Simulation summary

CsLiPaTe4 in P21/m by r²SCAN+rVV10 -> mean atoms-in-molecules (AIM) charge on Cs 0.76 e, mean atoms-in-molecules (AIM) charge on Li 0.86 e, mean atoms-in-molecules (AIM) charge on Pa 1.87 e, mean atoms-in-molecules (AIM) charge on Te -0.87 e